Calculated properties

At the r2SCAN with HSE06 band edges level, the Li_{Sn} defect in cassiterite (SnO2) (at the chemical-potential limit giving the lowest formation energy, Δμ(Li) = -2.83 eV, Δμ(Sn) = -3.41 eV (elemental references)) (remark: an unsure finite-size correction; not checked against measurements) shows a defect formation energy at the valence band maximum (q = -3) of 11.35 eV. According to r²SCAN, brittle cleavage along a (111) sheet of Ge solutes occupying Si lattice sites in cubic Si in #227 (1.95 Ge atoms/nm² (1 per 4 primitive surface cells), charge-neutral supercell, cleaved between atomic layers 2.36 Å apart) has a normal traction Tn at rigid opening δ = 0.25 Å of 16.8 GPa, a normal traction Tn at rigid opening δ = 0.45 Å of 21.2 GPa, a normal traction Tn at rigid opening δ = 0.6 Å of 21.9 GPa, a normal traction Tn at rigid opening δ = 0.65 Å of 21.8 GPa, a normal traction Tn at rigid opening δ = 0.9 Å of 20.2 GPa and a normal traction Tn at rigid opening δ = 1.4 Å of 13.5 GPa. According to PBEsol, polar orthorhombic (Pca21) ZrO2 with Sr on 3.12% of the cation sites and compensating vacancies on 1.56% of the O sites ((001) film at -3% biaxial strain, one quasi-random Zr31SrO63 cell, single domain, axis 1 the long one and 3 along the polarization as counted from fluorite) (remark: not checked against measurements) has an e31 of -0.42 C/m², an e32 of -2.19 C/m², an e15 of 0.02 C/m² and an e24 of 0.85 C/m². According to r2SCAN+rVV10, an unsupported 6-cation-layer slab model of the (0001) surface of α-Al2O3 (corundum, R-3c) (Miller indices referred to a 4.8 × 4.8 × 13.0 Å cell, clean surface) (remark: not checked against measurements) has an effective coordination number in cation layer 1 from the surface, averaged over both faces of 4.3, an effective coordination number in cation layer 2 from the surface, averaged over both faces of 5.9 and an effective coordination number in cation layer 3 from the surface, averaged over both faces of 5.8. At the r2SCAN on r2SCAN+rVV10 geometries level, a Mo atom (bonded to O and 4 Cl, and to 2 Ir of the surface) of intact adsorbed MoOCl4 on clean Ir(111) (adsorbed at a surface density of 0.98 × 10¹⁴ per cm²) (remark: partly dissociated, with a bond stretched by over 18%; at best metastable, as a reacted form is lower) shows a ground-state partial charge on Mo from Bader analysis of 1.88 e, a QTAIM charge of Mo in the presence of the core hole, including the hole's charge of 1.42 e and an adsorbate's uptake of Bader electrons in response to core ionisation (overstates the charge transfer) of 1.20. At the optB88-vdW//rev-vdW-DF2 level, the reaction 5 AlH3(N(CH3)3)(g) + TiF4(g) → Al3Ti(s) + 2 AlHF2(g) + 5 N(CH3)3(g) + 13/2 H2(g) (remark: this method missed its lab check, putting depositions too far uphill) shows a reaction energy (electronic) of 0.51 eV, a reaction Gibbs energy at 200 °C with all gaseous species at partial pressures of 1 bar of -4.22 eV, a reaction Gibbs energy at 300 °C with all gaseous species at partial pressures of 1 bar of -5.13 eV and a reaction Gibbs energy at 400 °C with all gaseous species at partial pressures of 1 bar of -6.05 eV. According to HSE06 ΔSCF, an Al atom (bonded to 4 O at 1.75 to 1.85 Å; 3.6 Å from the defect's centre; 1.5 Å into the amorphous Al2O3 from the interface) at interstitial H (charge +1; 4.0 Å into the amorphous Al2O3 from the interface) in a stack of a-Al2O3 on a-SiO2 (remark: atoms' shifts narrowly missed their lab check; one small model of the interface; the frozen core made Al's shifts 12% off in test molecules) has an Al 2p BE shift vs. the same atom without the defect of 0.54 eV. At the scalar-relativistic r2SCAN level, an isolated pair of neutral Kr and Tc atoms (lowest electronic state found, positive if the Tc end is positive) shows a dipole moment at a separation of 2.2 Å of -3.57 D, a dipole moment at a separation of 2.4 Å of -3.14 D, a dipole moment at a separation of 2.6 Å of -2.66 D, a dipole moment at a separation of 2.8 Å of -2.16 D and a dipole moment at a separation of 3 Å of -1.69 D. According to r2SCAN+rVV10, a Pca2_1 ZrO2 (111) slab in vacuum (5 cation layers) (top and bottom surfaces each with 4 adsorbed H2O per 46 Å² cell, polar direction c) (remark: not checked against measurements) has an average bond length of 3-fold coordinated O at the negative polar surface of 2.11 angstrom, an average partial charge (Bader) of O with cation coordination number 3 at the negative polar surface of -1.32 e, an average bond length of 4-fold coordinated O at the negative polar surface of 2.19 angstrom, an average partial charge (Bader) of O with cation coordination number 4 at the negative polar surface of -1.35 e, an average M–OH bond length for OH attached to 1 metal center at the P− surface of 2.10 angstrom and a mean Bader charge of OH ligands bound to 1 cation on the face at the negative end of the polarization of -0.68 e. At the one-shot HSE06 on r2SCAN+rVV10 orbitals and geometries level, a t-Hf0.5Zr0.5O2 (100) slab in vacuum (P42/nmc, 8 cation layers) (4 H2O adsorbed on each side of the slab per 37 Å² cell, Hf and Zr on alternating planes, indexed to a 3.6 × 3.6 × 5.2 Å bulk cell) (remark: not checked against measurements) shows an energy with respect to the bulk monoclinic (P21/c) phase and isolated H2O at 0 K of 14.4 meV per cation and an energy of the parent bulk crystal relative to the bulk monoclinic (P21/c) phase of 125.5 meV per cation. According to r2SCAN with semicore states, an O atom (bonded to 1 In and 3 Zn at 1.88 to 2.14 Å) in non-crystalline In–Ga–Zn oxide with [In]:[Ga]:[Zn] = 1:1:2 (defect-free, melt-quenched sample 6) (remark: such values missed their lab check; a learned potential made the glass) has a ¹⁷O QCC (C_Q) of -1.23 MHz. According to optB88-vdW//rev-vdW-DF2, the reaction Rh(C2H4)2(Cp)* → Rh(C2H4)2* + (Cp)* on Rh(111) precovered with 12.7 H per nm² (supercell area of 1.57 nm²) (remark: the same calculation in rev-vdW-DF2 missed its lab check on clean surfaces' barriers; DFT didn't follow the whole path; the saddle is mainly another motion than the bond's breaking) has an activation energy from the adsorbed reactant of 0.51 eV. At the r2SCAN on rescaled PBEsol geometries level, a freestanding [110]-oriented nanowire, 0.98 nm in diameter, of cubic Pt in #225 (temperature 300 K, axial current flow, 14 atoms in the 1D unit cell) (remark: not checked against measurements) shows a ballistic conductance Gb with EF shifted by -0.2 eV of 14.4 G₀, a ballistic conductance Gb with EF shifted by -0.1 eV of 12.6 G₀, a ballistic conductance Gb with EF shifted by +0.1 eV of 12.8 G₀ and a ballistic conductance Gb with EF shifted by +0.2 eV of 12.0 G₀. According to r²SCAN, an O atom (bonded to 4 Zn; 2.95 Å from the defect) at interstitial H (charge -1; as a hydroxyl; nearest metals Zn at 2.5 Å, Zn at 2.5 Å, Zn at 2.5 Å, Zn at 2.6 Å and Zn at 3.1 Å) in non-crystalline In–Ga–Zn oxide with [In]:[Ga]:[Zn] = 1:1:4 (remark: not checked against measurements; a learned potential made the glass; metals trap two of the electrons, and in HSE06 such forms are almost never as stable as charge +1; without the cell's charged background, about 0.2 eV higher per unit of positive charge; with the core hole its sign may differ) has an initial-state chemical shift of the O 1s binding energy from its mean in the defect-free film of 0.22 eV and an initial-state oxygen 1s core-electron binding energy minus that of the same atom without the defect of -0.19 eV. At the r2SCAN-D4//ωB97X-D3(BJ) level, gaseous IrCp(PMe3) (name: (cyclopentadienyl)(trimethylphosphine)iridium) (remark: the singlet is spin-contaminated, so the true gap is probably about twice this) shows an E(singlet) − E(triplet) of 0.20 eV. At the PBE0-D3(BJ)//ωB97X-D3(BJ) level, gaseous IrHF (name: fluorohydridoiridium) (remark: a ground state's spin is unsure) shows a ΔE_elec (quartet − doublet) of 0.10 eV. At the PW6B95-D3(BJ)//ωB97X-D3(BJ) level, the product complex (PC) for the ligand exchange TaBr5(g) + AlCl3(g) → TaBr4Cl(g) + AlBrCl2(g) (in the singlet electronic state) (remark: not checked against measurements) shows a 298 K enthalpy referenced to the isolated reactants of -103.0 kJ mol⁻¹. At the HSE06 (partly with r2SCAN force constants) + T-matrix and Boltzmann transport level, the Sb_{Zn} defect in ZnO (q = +3, without phonon-carrier scattering, orientational average) (remark: the same calculation in r2SCAN missed its lab check on dopants that give free carriers; the defect's scattering is probably a little low; the change in the bonds probably reaches beyond the atoms calculated) shows a defect concentration nd that lowers κL by 10% at 300 K of 6.4e+18 cm⁻³ and a defect concentration nd that lowers κL by 50% at 300 K of 1.1e+20 cm⁻³. According to r2SCAN on HSE06 geometries, F on O's site next to interstitial F in InGaZnO4 in P2/m (Ga and Zn ordered in rows, charge +1, spin 1/2, on the O site with 2 Ga and 2 Zn at a mean 1.99 Å, about C1 symmetry, nucleus: O with 1 Ga at 1.90 Å and 2 Zn at 2.00 to 2.02 Å, 2.29 Å from the atom with the most spin) has a CQ(¹⁷O) of -5.59 MHz and a local spin population from Voronoi analysis of 0.419 electrons. At the r²SCAN level, the H_{i}–H_{i} complex in cuprite (Cu2O) (in the q = 0 charge state) (remark: such values missed their lab check, which had only other elements) shows an initial-state ΔBE(Cu 2p) vs. defect-free crystal (single atom at r = 1.5 Å from defect center) of 0.43 eV, an initial-state ΔBE(Cu 2p) vs. defect-free crystal (single atom at r = 1.7 Å from defect center) of -0.07 eV, an initial-state ΔBE(Cu 2p) vs. defect-free crystal (single atom at r = 2.0 Å from defect center) of -0.22 eV, an initial-state Cu 2p core-level binding-energy shift relative to the perfect crystal (single atom 3.2 Å from the defect center, lower value of the 2 inequivalent sites at that distance) of 0.01 eV, an initial-state Cu 2p core-level shift (CLS, binding-energy scale) from pristine bulk for one atom in the shell 3.2 Å from the defect center, higher in value of the shell's 2 site classes of 0.19 eV and an initial-state ΔBE(Cu 2p) vs. defect-free crystal (single atom at r = 3.3 Å from defect center) of -0.09 eV. At the one-shot HSE06 on r2SCAN+rVV10 orbitals and geometries level, a freestanding (100)-oriented brookite (Pbca) TiO2 film 6 cation layers thick (Miller indices referred to a 9.2 × 5.4 × 5.1 Å cell, 3 H2O adsorbed per 28 Å² surface cell on each side) (remark: not checked against measurements; some molecules are loosely bound and turn easily; sensitive to the arrangement of H; the k-mesh can miss a band edge) shows an average ionization potential of the two surfaces of 7.62 eV. At the HSE06 ΔSCF on r2SCAN geometries level, an In atom (neighbours O at 2.11, 2.14, 2.17, 2.17 and 2.30 Å; nearest metal Zn at 3.00 Å; 2.15 Å from the defect) at an O vacancy (charge +2; the missing O was bonded to 4 In; nearest metals In at 2.1 Å, In at 2.2 Å, In at 2.4 Å, In at 2.8 Å and In at 3.6 Å) in amorphous oxide of In and Zn in the atomic ratio 5:1 (remark: not checked against measurements; a learned potential made the glass; without the cell's charged background, about 0.2 eV higher per unit of positive charge) shows an In 3d chemical shift in binding energy, referenced to the average of all In sites in the defect-free film of 0.58 eV. According to HSE06, a threefold-coordinated Si atom (O_3≡Si•) near the interface of SiO2 on Si(111) (model 2) (1.2 angstroms inside the SiO2 (amorphous) from interface 1) (remark: one site in one model; this method missed its lab check; includes rebonding) has a ΔQ = (Σ mi ΔR_i²)^½ between charge states +1 and 0 of 9.5 amu^½ Å. According to rev-vdW-DF2, the reaction HCN(a) → CN(a) + H(a) on RhSi(011) in the MnP structure with Si termination (axes b < a < c) (remark: this method missed its lab check) has an activation energy from the adsorbed reactant of 0.97 eV and an ETS − E(gas-phase reactant) of -0.08 eV.